the product complex of the gas-phase protolysis Al(CH3CH(CH3)O)(CH3)2 + CH3SH → Al(CH3S)(CH3)2 + CH3CH(CH3)OH, singlet / ωB97X-D3(BJ) / H-O distance (bond that the reaction forms) 0.97 Å / H-O Mayer bond order (bond that the reaction forms) 0.89
reactant complex of the gas-phase protonolysis Pt(acac)2 + (CH3)3CNH2 → Pt((CH3)3CNH)(acac) + Hacac, singlet; Hacac: acetylacetone (enol), acac: acetylacetonate / ωB97X-D3(BJ) / H-O distance (bond that the reaction forms) 1.96 Å / H-O Mayer bond order (bond that the reaction forms) 0.09
the transition state of the gas-phase silylation Co(acac)2 + SiHCl3 → Co(SiCl3)(acac) + Hacac, quartet path; Hacac: acetylacetone (enol), acac: acetylacetonate / ωB97X-D3(BJ) / H-O distance (forming bond) 1.23 Å / H-O Mayer bond order (forming bond) 0.36